First-principles data

1. ordered In$_{0.8}$Ga$_{0.2}$Sb [Imm2, #44]: PET-OMAD-S (machine-learned potential) shear modulus (Hill average) 20.47 GPa, Young's modulus (Hill average) 52.70 GPa, Poisson's ratio (Hill average) 0.287, Vickers hardness (empirical estimate) 3.091 GPa, longitudinal speed of sound in a polycrystal 3.478 km/s, transverse speed of sound in a polycrystal 1.900 km/s
2. AuCoGe$_{2}$ [Pmn2$_{1}$, #31], -3% [100] uniaxial strain: PBEsol density of states within about 0.2 eV of the Fermi level 0.421 states/eV per atom
3. hP6-tungsten diboride: PBE (remark: doubtful: it includes the strain energy of another functional's geometry) formation energy -0.39 eV per atom
4. GaBP$_{2}$ [P3m1, #156]: PBE elastic constant C33 291.6 GPa, elastic constant C44 65.51 GPa